crystal; space group; system; method; remark; electron effective mass m* [m_e]; experimental value
Rb₂LuAgI₆; No. 225; -; PBE+D3; -; 0.22; -
6H-carborundum; -; +1% equibiaxial strain in (10-10); PBE; -; 0.50; unstrained SiC (6H, P63mc): electron mass = 0.69 m_e
GaAl3N4; Cm; +1% biaxial strain in the (001) plane; PBE+D3; -; 0.30; -
TaIrO₄; No. 14; at 5 gigapascals; r2SCAN; -; 0.84; -
β-lithium gallium oxide; -; under uniaxial strain of -1.5% in the [010] direction; PBEsol; -; 0.40; -
ZrGeSi₄N₈; No. 6; -; GFN1-xTB (tight binding); doubtful; 3.62; -
MgB2F8; P-3m1; -; r2SCAN+D3(BJ); -; 0.65; -
B1 lithium chloride; -; -; PBE; -; 0.47; -
ordered AlP₀.₂₅As₀.₇₅; No. 25; +2.25% (001) biaxial strain, out-of-plane dimension fixed; r2SCAN+D3(BJ); doubtful; 0.34; -
ordered Na₀.₅Li₀.₅S; No. 194; -; rSCAN; -; 0.67; -
diopside (CaMgSi2O6); C2/c; +2% biaxial strain in the (001) plane, other dimensions held; LDA; -; 0.44; -
ordered MoS₀.₅Se₁.₅; No. 156; under uniaxial strain of +1.2% in the [0001] direction; LDA; -; 0.66; -
cubic double perovskite MgSr2TeO6; Fm-3m; -; PBE; -; 0.36; -
B1 potassium fluoride; -; at 2.5 gigapascals; PBE; -; 0.54; -
AlB3N4; Imm2; at 0.5 GPa; PBE+D3(BJ); -; 0.79; -
ordered Zr₀.₂₅Hf₀.₇₅O₂; No. 122; -; MS2; -; 0.64; -
Ag2TaNbO6; R-3; -; PBEsol; -; 0.44; -
tungsten sulfide selenide (WSeS); No. 164; [1-100] axis strained by +2.4%, remaining dimensions unchanged; PBE+D3(BJ); -; 0.42; -
Ca2TiSnO6; I4/m; -; PBE; -; 0.60; -
Sr2ZrTiO6; Fm-3m; +2% biaxial strain in the (111) plane; GLLB-SC; -; 0.80; -
Sr₂HfPbO₆; No. 38; -; PBE; -; 0.26; -
Sc₂TaNbO₈; No. 3; -; PBEsol; -; 1.96; -
Al₃As₂Sb; No. 156; +4.5% [11-20]/[1-100] shear strain; PBE; -; 0.09; -
sphalerite zinc telluride; -; +2.4% equibiaxial strain in (001); r2SCAN; -; 0.11; unstrained ZnTe (F-43m): electron mass = 0.124 m_e (conduction band edge)